Computed values

* amorphous InGaZnO4 (a-InGaZnO4), In atom (bonded to 5 O at 2.05 to 2.32 Å), quenched sample no. 4, free of defects: LAK on r2SCAN geometries (remark: such values missed their lab check, which had only other elements; a learned potential made the glass) quadrupole coupling constant C_Q of ¹¹⁵In 384 MHz